crystal & symmetry & theory & calculated E$_{g}$ [eV] \\
\hline
Ba$_{2}$FeNbO$_{6}$ & I4/mmm & HSE06 hybrid DFT & 2.60 \\